First-principles data

- Ba3CaBe2N4 in Amm2: DFT-PBEsol hole mass (harmonic mean over directions) 0.703 m_e, highest zone-centre vibration of the computed cell 1222 cm⁻¹
- InSc$_{8}$ in No. 139: r2SCAN-L density of states within about 0.4 eV of the Fermi level 1.657 states/eV per atom
- GaAlIn2Te4 in I-42m: DFT-PBEsol (remark: without LO-TO splitting) highest zone-center phonon 318 cm⁻¹
- AsCaMoO$_{6}$ in No. 149: hybrid DFT (HSE06) volume 12.4 Å³ per atom
- Cl$_{6}$Cs$_{2}$NaRh in No. 164: DFT-PBEsol formation energy -1.53 eV per atom
- gallium orthovanadate in No. 63: PET-OMAD-S (machine-learned potential) (remark: without LO-TO splitting) highest zone-center phonon 942 cm⁻¹
- MgO$_{2}$Zn in No. 160, at p = 4 GPa: hybrid DFT (HSE06) computed band gap 3.48 eV; vs experiment: Mg0.5Zn0.5O (alloy): band gap = 4.5 eV (film, metastable solid solution)
- Ag$_{3}$InLa$_{2}$ in No. 8: DFT-PBEsol (remark: without LO-TO splitting) highest zone-center phonon 161 cm⁻¹